According to r2SCAN, an unsaturated Ge bond with Ge_2Si back-bonds near the SiO2/Si0.25Ge0.75(001) interface, Si0.25Ge0.75 being strain-free (0.5 Å into the Si0.25Ge0.75 from interface 2, total charge 0, reaction: Ge• + NH3 → Ge-NH2 + H) (remark: one path at one site in one model; the bonds that change differ from those named; the released atom ends up bonded, not free; not checked against measurements) has an apparent reaction barrier measured from the isolated neutral dangling bond and gaseous NH3 of 0.85 eV and a ΔE_FS vs. DB⁰ + NH3(g) of 0.44 eV.